Calculated properties

Within rev-vdW-DF2//r²SCAN+rVV10, the reaction Al* + F* + Si(CH3)3(OCH3)(g) → Al(OCH3)* + SiF(CH3)3(g) at a top Al atom (originally bonded to 3 O and 3 F) on fluorinated α-Al$_{2}$O$_{3}$(0001) with 15.3 F/nm² (1.37 nm² slab cell) (remark: not checked against measurements) is found to have a reaction energy of the ligand's uptake of -0.38 eV.

The reaction Al(hfac)* + F* + Hhfac(g) → Al(hfac)2* + HF(g) at the added Al atom (originally bonded to 5 F) on α-AlF$_{3}$(01-12) plus one AlF$_{3}$ unit (1.92 nm² slab cell) was studied in ωB97M-V//r²SCAN+rVV10 (remark: not checked against measurements; a state may be metastable; crowded by its periodic images), where its reaction energy of the ligand's uptake equals -0.90 eV.

Within r²SCAN+rVV10, the reaction Hf(hfac)3* + Cl* + Hhfac(g) → Hf(hfac)4* + HCl(g) at a top Hf atom (originally bonded to 4 O and 3 Cl) on HfO$_{2}$(-111) (monoclinic, chlorinated surface, 9.2 Cl/nm²) (1.31 nm² slab cell) (remark: not checked against measurements; a state may be metastable; crowded by its periodic images; includes the strain of a crowded layer; may include a rearrangement of the surface) is found to have a reaction energy of the ligand's uptake of -0.18 eV.

The reaction Zr(acac)2* + F* + Sn(acac)2(g) → Zr(acac)3* + SnF(acac)(g) at a top Zr atom (originally bonded to 6 F) on β-ZrF4(-111) (1.80 nm² cell) was studied in ωB97M-V//r²SCAN+rVV10 (remark: not checked against measurements), where its reaction energy of the ligand's uptake equals -0.23 eV.

Within ωB97M-V//r²SCAN+rVV10, the reaction ZrBr3* + F* + SiBr4(g) → ZrBr4* + SiFBr3(g) at a top Zr atom (originally bonded to 6 F) on β-ZrF$_{4}$(100) surface (1.54 nm² slab cell) (remark: not checked against measurements; a state may be metastable) is found to have a reaction energy of the ligand's uptake of 0.47 eV.

The reaction LaI2* + F* + HI(g) → LaI3* + HF(g) at a top La atom (originally bonded to 9 F) on LaF$_{3}$ (0001) (1.33 nm² slab cell) was studied in RPBE//r²SCAN+rVV10 (remark: not checked against measurements), where its reaction energy of the ligand's uptake equals 0.28 eV.

The reaction Hf* + TMEDA(g) → Hf(TMEDA)* (TMEDA = tetramethylethylenediamine) at a top Hf atom (originally bonded to 6 F) on amorphous HfF$_{4}$ model (1.39 nm² slab cell) was studied in r²SCAN+rVV10 (remark: not checked against measurements; one site of one small amorphous model), where its reaction energy of the ligand's uptake equals -2.40 eV.